We ran r2SCAN+U, with HSE06's ε∞ on corundum-type Cr2O3 (remark: the highest of several in any direction) and found that its zone-center LO phonon frequency is 751 cm⁻¹.